Calculations on Sr$_{2}$MgMoO$_{6}$ [I4/m] (element: Sr) with r2SCAN+U, harmonic yield a root-mean-square displacement of Sr along one axis at 298 K by r2SCAN+U of 0.089 Å.